First-principles data

1. TlLaHgBr$_6$ [No. 149], pressurized to 1 GPa: PBEsol volume 34.4 Å³/atom